Calculated properties

Task: estimate the TASK on r2SCAN geometries result for 4H-SiC (P63mc) with In on 2.78% of the C sites (1.3×10²¹ cm⁻³) (periodic array of neutral dopants, site beside 4 Si (hexagonal), at the undoped r2SCAN lattice, site symmetry 3m, no spin-orbit coupling) (remark: not checked against measurements; another form is close in energy, and other methods may prefer it).
Answer: cell volume times rms matrix element of the dopant potential between valence states separated by 0.79 Å⁻¹ and lying 0.27 eV from the band edge 86 eV Å³

Task: estimate the r2SCAN result for F-43m InAs containing 6.6×10²⁰ cm⁻³ of Zn_In defects (3.7% of In sites) (neutral dopants in a periodic supercell, lattice constants fixed at the undoped r2SCAN+rVV10 values, without SOC) (remark: not checked against measurements).
Answer: cell volume times rms matrix element of the dopant potential between valence states separated by 0.60 Å⁻¹ and lying 0.28 eV from the band edge 12 eV Å³

Task: estimate the LAK on r2SCAN geometries result for SiGe (F-43m) with Ga on 6.25% of the Ge sites (1.5×10²¹ cm⁻³) (ordered alloy, periodic array of neutral dopants, at the undoped r2SCAN lattice, no spin-orbit coupling) (remark: not checked against measurements).
Answer: cell volume times rms matrix element of the dopant potential between valence states separated by 0.80 Å⁻¹ and lying 0.36 eV from the band edge 85 eV Å³

Task: estimate the HSE06 on r2SCAN geometries result for GaN (P63mc) with Be on 6.25% of the Ga sites (2.7×10²¹ cm⁻³) (periodic array of neutral dopants, at the undoped r2SCAN lattice, no spin-orbit coupling) (remark: not checked against measurements).
Answer: cell volume times rms matrix element of the dopant potential between valence states separated by 0.61 Å⁻¹ and lying 0.17 eV from the band edge 26 eV Å³